{"formula": "BeCdGe2P4", "sg": "I-4", "case": "Li(Cd)", "xc": "DD-RSH-CAM", "(0/-1) thermodynamic transition level above the valence band edge [eV]": 0.04, "(0/-1) thermodynamic transition level below the conduction band edge [eV]": 1.71}
{"formula": "La2MoO6", "sg": "I4_1/acd", "case": "C(O), on the 32g position, fractional coordinates 0.17, 0.08, 0.84", "xc": "HSE", "(+4/+3) thermodynamic transition level above the valence band edge [eV]": 1.17, "(+4/+3) thermodynamic transition level below the conduction band edge [eV]": 2.83, "(+1/0) thermodynamic transition level above the valence band edge [eV]": 2.05, "(+1/0) thermodynamic transition level below the conduction band edge [eV]": 1.95, "(0/-1) thermodynamic transition level above the valence band edge [eV]": 3.23, "(0/-1) thermodynamic transition level below the conduction band edge [eV]": 0.77}
{"formula": "Hg4BeSe5", "sg": "I-4", "case": "H(i)", "xc": "DD-RSH-CAM", "(+1/0) thermodynamic transition level above the valence band edge [eV]": 0.77, "(+1/0) thermodynamic transition level below the conduction band edge [eV]": 0.00}
{"formula": "ordered Hf0.5Zr0.5O2", "sg": "Pc", "case": "Si(Hf)–Ga(Hf) pair, ordered alloy", "xc": "HSE", "remark": "some electrons of Ga_Hf–Si_Hf(-3) may be the host's own", "(-1/-3) thermodynamic transition level above the valence band edge [eV]": 5.13, "(-1/-3) thermodynamic transition level below the conduction band edge [eV]": 0.45}
{"formula": "ordered AlSb0.125As0.875", "sg": "F-43m", "case": "O(As), on the 24g position, fractional coordinates 0.5, 0.25, 0.25", "xc": "r²SCAN with HSE06 band edges", "remark": "further charges may be stable", "(+1/-1) thermodynamic transition level above the valence band edge [eV]": 0.91, "(+1/-1) thermodynamic transition level below the conduction band edge [eV]": 0.74}
{"formula": "ErMoO4Cl", "sg": "C2/m", "case": "S on Cl's site", "xc": "r²SCAN with HSE06 band edges", "remark": "4f levels left out", "(+3/+2) thermodynamic transition level above the valence band edge [eV]": 0.65, "(+3/+2) thermodynamic transition level below the conduction band edge [eV]": 3.11, "(+2/+1) thermodynamic transition level above the valence band edge [eV]": 0.78, "(+2/+1) thermodynamic transition level below the conduction band edge [eV]": 2.98, "(+1/0) thermodynamic transition level above the valence band edge [eV]": 2.09, "(+1/0) thermodynamic transition level below the conduction band edge [eV]": 1.67}
{"formula": "AlSiO3", "sg": "P-31m", "case": "C on O's site", "xc": "r²SCAN with HSE06 band edges", "(-1/-2) thermodynamic transition level above the valence band edge [eV]": 4.91, "(-1/-2) thermodynamic transition level below the conduction band edge [eV]": 1.91}
{"formula": "In2AlSb3", "sg": "I-4m2", "case": "v(Al)", "xc": "r²SCAN+rVV10 with HSE06 band edges", "remark": "further charges may be stable", "(+1/-2) thermodynamic transition level above the valence band edge [eV]": 0.31, "(+1/-2) thermodynamic transition level below the conduction band edge [eV]": 0.63, "(-2/-3) thermodynamic transition level above the valence band edge [eV]": 0.58, "(-2/-3) thermodynamic transition level below the conduction band edge [eV]": 0.36}
{"formula": "MgCd3Te4", "sg": "Amm2", "case": "Al on Mg's site", "xc": "r²SCAN+rVV10 with HSE06 band edges", "(+1/0) thermodynamic transition level above the valence band edge [eV]": 1.90, "(+1/0) thermodynamic transition level below the conduction band edge [eV]": 0.02}
{"formula": "Ba3Al2F12", "sg": "Pnnm", "case": "Si on Al's site", "xc": "HSE", "(+1/-1) thermodynamic transition level above the valence band edge [eV]": 7.04, "(+1/-1) thermodynamic transition level below the conduction band edge [eV]": 2.17}
{"formula": "cuprite Cu2O", "case": "Mg(Cu)–Mg(Cu) pair", "xc": "HSE", "remark": "the host may rearrange around Mg_Cu–Mg_Cu(0)", "(+2/0) thermodynamic transition level above the valence band edge [eV]": 0.71, "(+2/0) thermodynamic transition level below the conduction band edge [eV]": 1.32}
{"formula": "ferroelectric LiNbO3", "case": "Sb(Nb)", "xc": "DD-RSH-CAM", "(+4/+1) thermodynamic transition level above the valence band edge [eV]": 1.73, "(+4/+1) thermodynamic transition level below the conduction band edge [eV]": 4.48, "(+1/0) thermodynamic transition level above the valence band edge [eV]": 1.78, "(+1/0) thermodynamic transition level below the conduction band edge [eV]": 4.43, "(0/-1) thermodynamic transition level above the valence band edge [eV]": 5.22, "(0/-1) thermodynamic transition level below the conduction band edge [eV]": 0.99}
{"formula": "wurtzite GaN", "sg": "P63mc", "case": "Ca on Ga's site next to Cd on Ga's site", "xc": "HSE", "(+1/0) thermodynamic transition level above the valence band edge [eV]": 0.03, "(+1/0) thermodynamic transition level below the conduction band edge [eV]": 3.16, "(0/-1) thermodynamic transition level above the valence band edge [eV]": 0.40, "(0/-1) thermodynamic transition level below the conduction band edge [eV]": 2.79, "(-1/-2) thermodynamic transition level above the valence band edge [eV]": 1.31, "(-1/-2) thermodynamic transition level below the conduction band edge [eV]": 1.88}
{"formula": "Na14Cd2O9", "sg": "P-3", "case": "Na(Cd)", "xc": "r²SCAN with HSE06 band edges", "remark": "further charges may be stable", "(0/-1) thermodynamic transition level above the valence band edge [eV]": 1.55, "(0/-1) thermodynamic transition level below the conduction band edge [eV]": 1.34}
{"formula": "AgIn2PSe2", "sg": "I-4m2", "case": "Se on P's site", "xc": "r²SCAN+rVV10 with HSE06 band edges", "(+1/0) thermodynamic transition level above the valence band edge [eV]": 0.85, "(+1/0) thermodynamic transition level below the conduction band edge [eV]": 0.01}
{"formula": "Y3ONS2", "sg": "C2/m", "case": "C(N)", "xc": "HSE", "(0/-1) thermodynamic transition level above the valence band edge [eV]": 1.85, "(0/-1) thermodynamic transition level below the conduction band edge [eV]": 1.38}